Computed values

[PET-OMat-S (machine-learned potential)] Fe2Co3Cu3 (#99), neutral Fe-on-Cu antisite defect (next to 2 Co, 6 Cu and 4 Fe), pure-element reservoirs, 32-atom supercell: formation enthalpy = 0.00 eV
[PBEsol] HfTaNbC3 (Imm2), neutral C vacancy (site 3 of 3), 30-atom cell, from the pure elements: formation enthalpy = 0.66 eV
[r²SCAN] thorium oxyselenide (ThOSe) (#129), neutral H interstitial, pure-element reservoirs, 24-atom supercell: formation enthalpy = 2.21 eV
[PBEsol] GeC7 (#215), neutral Li interstitial, in the germanium-rich limit, using a cell of 32 atoms (remark: doubtful: it includes the strain energy of another functional's geometry): formation enthalpy = 5.52 eV